ZrAg2Cs2Se4 (C222) | r2SCAN+rVV10 | E above hull: 0.0 meV atom⁻¹ | E_coh per atom: 3.91 eV atom⁻¹ | density ρ: 5.26 g/cm^3